Computed values

Compound, Symmetry, Method, Maximum local magnetic moment [μ_B], Volume magnetization μ0M [T], Magnitude of the spin polarization at the Fermi level [%], Energetic preference for ferromagnetism over the lowest-lying alternative ordering [meV per magnetic atom]
Fe3 N1 Pd1, No. 221, r2SCAN, 2.70, 1.80, 80, 115